DFT results

| formula | space group | theory | energy of formation [eV per atom] |
|---|---|---|---|
| monoclinic intermetallic RhPdGa2 | C2/m, no. 12 | DFT-r2SCAN | -0.65 |
| hexagonal intermetallic MoSn2 | P6222, no. 180 | DFT-r2SCAN | 0.06 |
| tetragonal intermetallic HfCrIn5 | P4/mmm, no. 123 | DFT-r2SCAN | -0.04 |
| orthorhombic potassium magnesium zinc phosphide (K2MgZnP2) | Ibam, no. 72 | DFT-r2SCAN | -0.67 |